Simulation summary

At the r²SCAN+rVV10 level, the reaction SiH4(g) → SiH3* + H* (dissociative adsorption; SiH3 goes to the Ge rest atom and H to the Ge adatom) at an adatom and the nearest rest atom (bare Ge and bare Ge) on clean germanium (111) surface with a 2×2 array of adatoms (1.66 nm² cell) shows a transition-state interatomic distance of the Si–Ge bond made in the reaction of 2.65 Å, a transition-state interatomic distance of the H–Ge bond made in the reaction of 1.90 Å, a transition-state interatomic distance of the Si–H bond broken in the reaction of 1.74 Å and a lower bound on the imaginary mode frequency at the first-order saddle point of 309 cm^-1.
At the r²SCAN+rVV10 level, the reaction SiH2Cl2(g) → SiHCl2* + H* (dissociative adsorption; SiHCl2 goes to the Ge atom and H to the Si atom) at the two atoms of one dimer (bare Si and bare Ge) on clean Si(001)-2x1 (2.36 nm² cell) shows a transition-state interatomic distance of the Si–Ge bond made in the reaction of 2.70 Å, a transition-state interatomic distance of the H–Si bond made in the reaction of 1.60 Å, a transition-state interatomic distance of the Si–H bond broken in the reaction of 1.72 Å and a lower bound on the imaginary mode frequency at the first-order saddle point of 83 cm^-1.